DFT results

Compound, Symmetry, System, Theory, Result
Mg3CdO4, Pm-3m, at 4.5 GPa, HSE06@PBE, calculated electronic band gap 2.8 eV
N3 Ru2 Zr1, "Immm, orthorhombic", -, MACE-MPA-0 (machine-learned potential), lowest zone-center optical phonon frequency (negative if imaginary) -171.1 cm-1
Ni4 Si3 Sn1 V4, "P4̄3m, cubic", -1.6% [111] uniaxial strain, PBE, net magnetization 0.3 μ_B/atom
GaAlP2, P3m1, +1.6% uniaxial strain along [0001], r2SCAN, conduction-band effective mass 0.28 m0